{"formula": "Sc4Sb3Se", "sg": "Cmmm", "case": "Sn substituting for Sb (site 1 of 2), 1 in 12", "xc": "PET-MAD-S 1.6 (machine-learned potential)", "ΔE_sub [eV]": 1.1}
{"formula": "trigonal NbTaHf", "sg": "P3m1", "case": "vanadium at the Nb position, 1 in 9", "xc": "DFT-r2SCAN", "ΔE_sub [eV]": 0.3}
{"formula": "orthorhombic Cd3S2Se", "sg": "Immm", "case": "neutral S vacancy, 30-atom cell, from the pure elements", "xc": "DFT-r2SCAN", "formation energy E_f [eV]": 2.7}
{"formula": "monoclinic CrScNa2Se4", "sg": "P2/m", "xc": "DD-r²SCANH", "calculated max. energy gap near EF [eV]": 1.434, "calculated energy gap between occupied and unoccupied states [eV]": 1.434, "maximum spin magnetic moment on a single atom [Bohr magnetons]": 3.156}
{"formula": "rhombohedral Pd4Mo", "sg": "R-3m", "xc": "DFT-PBEsol", "DOS near EF (about ±0.4 eV) [states/eV per atom]": 1.149}
{"formula": "CoNi2Pt2Pd", "sg": "I-4m2", "xc": "EAM (force field)", "G_Hill [GPa]": 58.80, "VRH-averaged elastic modulus E [GPa]": 161.6, "highest zone-center phonon frequency of the computed cell [cm⁻¹]": 260.5, "Voigt-Reuss-Hill Poisson ratio ν_VRH": 0.374, "longitudinal wave speed cL in a polycrystal [km/s]": 4.474, "isotropic aggregate VS [km/s]": 2.006}
{"formula": "rhombohedral Al2Cu3Ag2", "sg": "R3m", "case": "neutral Cu vacancy (next to 6 Al and 6 Cu), 28-atom cell", "xc": "DFT-r2SCAN", "DOS near EF (about ±0.4 eV) [states/eV per atom]": 0.297}
{"formula": "orthorhombic Mg5Si3", "sg": "Fmmm", "case": "As at the Si position (5-fold site), 1 in 12", "xc": "PET-MAD-S 1.6 (machine-learned potential)", "ΔE_sub [eV]": -0.9}
{"formula": "orthorhombic lead monoxide", "sg": "P212121", "case": "(010) slab, 8.2 Å film", "xc": "HISS", "electron affinity [eV]": 1.9}
{"formula": "orthorhombic HgCdOSe", "sg": "Pca21", "case": "(100) slab, 13.4 Å film", "xc": "DFT-r2SCAN", "average distance from each atom to its closest neighbor [Å]": 2.282, "z_max − z_min of the slab's atomic positions [Å]": 12.12, "shortest interatomic distance [Å]": 2.093}
{"formula": "rhombohedral Al3Co3Si", "sg": "R-3m", "case": "neutral Si self-interstitial, 28-atom cell", "xc": "BLYP", "remark": "doubtful", "net magnetic moment of the simulation cell (spin only) [Bohr magnetons]": 0.012}
{"formula": "monoclinic Ba2GeSe4", "sg": "P21/m", "case": "Sn at the Ge position, 1 in 4", "xc": "BLYP", "remark": "doubtful: it includes the strain energy of another functional's geometry", "ΔE_sub [eV]": 0.0}
{"formula": "monoclinic PtHfSi", "sg": "P21/m", "case": "(010) slab, 7.8 Å film", "xc": "TM", "remark": "doubtful: it includes the strain energy of another functional's geometry", "surface formation energy [J/m^2]": 2.7}
{"formula": "monoclinic Ga2Au4Y3", "sg": "C2/m", "xc": "MACE-MPA-0 (machine-learned potential)", "G_Hill [GPa]": 31.13, "VRH-averaged elastic modulus E [GPa]": 83.18, "Voigt-Reuss-Hill Poisson ratio ν_VRH": 0.336, "longitudinal wave speed cL in a polycrystal [km/s]": 3.514, "isotropic aggregate VS [km/s]": 1.746, "elastic Debye temperature θD [K]": 209.5}
{"formula": "VRuO3", "sg": "P-1", "xc": "DFT-PBEsol", "cell volume per atom [Å3/atom]": 10}
{"formula": "Mg2NiAg", "sg": "Fm-3m", "case": "neutral Ag vacancy, 32-atom cell, from the pure elements", "xc": "DFT-r2SCAN", "formation energy E_f [eV]": 0.6}